GdLa2O3 in P-3m1, (10-10) surface, 6.1 Å film by GGA-PBEsol -> magnetic moment 1.18 μB/atom
MgScTi4Co6 in I4/mmm by GGA-PBEsol -> formation energy -0.38 eV/atom
Cd8Mg2SeSTe8 in P1 by optPBE-vdW (remark: doubtful: it includes the strain energy of another functional's geometry) -> formation energy -0.58 eV/atom
MoMn₂Ga in P4/mmm, (110) surface plane, t_film = 8.4 Å by WC (remark: doubtful: it includes the strain energy of another functional's geometry) -> surface energy 2.00 J/m2
Hf3Pt2Se10 in C2/m, sheet, 1 layer by HSEsol -> calculated band gap 1.35 eV
Pb₃Sn₃SeTe₅ in P2/m, (110) surface plane, t_film = 3.9 Å by mBEEF (remark: doubtful: it includes the strain energy of another functional's geometry) -> surface energy 0.40 J/m2
SrZnOTe in P6₃mc by mBJ -> calculated widest gap near the Fermi level 3.247 eV, calculated gap between filled and empty levels 3.247 eV
Cd₅HgS₃TeSe₂ in Cm by r²SCAN -> volume 28.2 Å³/atom
hexagonal magnesium diboride, Zn incorporated on the Mg sublattice, on 1 of 24 sublattice sites by DFT-LDA -> density of states within about 0.4 eV of the Fermi level 0.215 states/eV per atom
B2 MnPd in Pm3̄m by PBEsol+DMFT -> largest lasting moment of a d shell in the paramagnet 3.910 μB, largest instantaneous moment of a d shell 3.993 μB
B₃N₂As in P3m1, neutral antisite B on the As sublattice (site 1 of 2), supercell size: 48 atoms by r2SCAN+rVV10 -> density of states within about 0.4 eV of the Fermi level 0.064 states/eV per atom
Ga₃BP₄ in Amm2, Al incorporated on the B sublattice, on 1 of 4 sublattice sites by DD-r2SCANH -> calculated widest gap near the Fermi level 1.897 eV, calculated gap between filled and empty levels 1.897 eV
In₂GaBP₄ in Pm by evGW0@PBEsol -> calculated widest gap near the Fermi level 0.794 eV, calculated gap between filled and empty levels 0.794 eV
PbSnTe2 in Amm2, sheet, 1 layer by rSCAN (remark: doubtful) -> electron affinity 3.10 eV
Ca₂NiZn₇ in P4̄m2, neutral Ca vacancy, supercell size: 30 atoms by r²SCAN -> density of states within about 0.4 eV of the Fermi level 0.448 states/eV per atom
1T-titanium disulfide in P3̄m1, Ba incorporated on the Ti sublattice, x_Ba = 11.1% by r2SCAN+D3(BJ) (remark: doubtful: a label or description may not fit the structure that was computed) -> mean distance from the doped site to its 6 nearest neighbours 3.078 Å